Crystal & Case & Method & Remark & Result \\
\hline
am-Al2O3 with a surface OH concentration of 7.2 per nm² & F atom (bonded to Al of the surface; accepting an H bond from O; one of 2 alike) of reacted ClF3 (split into ClFO (with O from the slab, with no bond to the surface) and 2 × F (on Al)), coverage = 0.90/nm2 & r2SCAN ΔSCF on r2SCAN+rVV10 geometries & its lab check passed, but had no case like this; one small patch, and a learned potential made the glass; the surface is metastable, as it has a lower form; other products may be lower & binding energy Eb of the fluorine 1s level with respect to the vacuum level of the surface without adsorbates (calibrated to one measured line) 688.96 eV \\
adsorbate-free Mo (110) facet & N atom (in C5H15N2Si; bonded to 2 C and Si, and to Mo of the surface) of reacted SiMe2(NMe2)2 (split into C5H15N2Si (on Mo) and CH3 (on Mo)), coverage = 0.89/nm2 & r2SCAN ΔSCF on r2SCAN+rVV10 geometries & its lab check passed, but had no case like this; other products may be lower & binding energy Eb of the nitrogen 1s level with respect to the Fermi energy after calibration to one experimental line 399.11 eV \\
interstitial F in amorphous InGaZnO4 (cooled at 3 K/ps) & mean over sites, Fermi level at the conduction band minimum, against ½F2 & DFT (r2SCAN) & a learned potential made the glass; not checked against measurements & E^f (q = -1) -3.04 eV \\
polar Pca2₁ phase of ZrO2 with 6.25 cat.% Al and compensating vacancies on 1.56% of O sites, the Al filling adjacent cation planes perpendicular to b in turn & Zr30Al2O63 supercell, zero stress & r2SCAN+rVV10 & - & ρ 5.832 g/cm3; effective polar phonon frequency 288 cm⁻¹ \\
α-cristobalite SiO2(101) terminated by 4.9 non-geminal single silanol groups per nm² & reaction O-H* + AlCl3 → O-AlCl2* + HCl (first ligand exchange), 1.63 nm² supercell & HSE06-D3(BJ)//r2SCAN+rVV10 & not checked against measurements & energy of adsorption before reaction, with negative values for bound states -1.77 eV; reaction energy from separated reactants to separated products -1.35 eV; energy change from separated reactants to products still adsorbed on the surface -1.70 eV; energy cost of desorbing the gaseous product from the surface 0.36 eV \\
amorphous Si3N4 with 4.3 NH2 and 4.3 NH per nm² & reaction [C2H3O2]* + HfCpCl3 → Cl* + [C2H3O2]Hf(C5H5)Cl2 (HfCpCl3 = trichloro(cyclopentadienyl)hafnium) at a full inhibitor layer of acetic acid (bound by AcOH + NH2* → C2H3O2* + NH3; 4.3 per nm²), less one molecule per cell,, 1.16 nm² cell, gas at 10 Pa & transition-state theory on r2SCAN+rVV10 & not checked against measurements; its edge-sharing tetrahedra may be unusually reactive; one patch of a glass that a learned potential made; the slab has a lower form; with estimated vibrations & log10(ν / s⁻¹) of the reaction out of the adsorbed state at 250 °C 13.1; log10(k/s⁻¹) from the adsorbed state at 250 °C -7.6 \\
splitting of surface-bound CCCC into 2 surface-bound C2 fragments on silicon-terminated CoSi2(111) & - & rev-vdW-DF2 & not checked against measurements; the surface itself rearranges & reaction energy E_rxn, non-interacting separate adsorbates 0.36 eV \\
c-C(CH2)CHCHCHCH/Ir(111) & - & RPBE//rev-vdW-DF2 & the same calculation in rev-vdW-DF2 missed its lab check on binding energies & G_ads (harmonic), 10 Pa, 200 °C -0.47 eV; G_ads (harmonic), 10 Pa, 300 °C -0.17 eV; G_ads (harmonic), 10 Pa, 400 °C 0.13 eV \\
gas-phase reaction MoO2F2 + H2 → MoO2HF + HF & - & r2SCAN-D4//PBE0-D3(BJ) & not checked against measurements & one-step activation enthalpy at 298 K relative to the separated reactants 152.4 kJ/mol \\
the gas-phase reaction TiF2Cl2 → TiFCl2 + F & - & PBE0-D3(BJ) & - & reactant Ti-F distance to the leaving group 1.734 Å; sum of Wiberg-Mayer bond orders to the leaving ligand 0.93; relaxed force constant of the breaking bond 477 N/m; sum of Bader atomic charges over the leaving ligand in the reactant -0.61 e; De to unrelaxed fragments 558 kJ/mol \\
*SiHCl → *SiCl + *H on t-MoSi2(112) (tetragonal phase, Si-terminated) & - & rev-vdW-DF2 & not checked against measurements; the surface itself rearranges & reaction energy E_rxn, non-interacting separate adsorbates -0.14 eV \\
polar orthorhombic (Pca21) ZrO2 with Zn on 3.12% of the cation sites and compensating vacancies on 1.56% of the O sites & (111) film at -2% biaxial strain, one quasi-random Zr31ZnO63 cell, single domain, axis 1 the long one and 3 along the polarization as counted from fluorite & DFT-PBEsol & not checked against measurements & piezoelectric stress coefficient e33 -2.07 C m⁻²; piezoelectric stress coefficient e31 -1.26 C m⁻²; piezoelectric stress coefficient e32 -2.05 C m⁻²; piezoelectric stress coefficient e15 -0.19 C m⁻²; piezoelectric stress coefficient e24 0.73 C m⁻² \\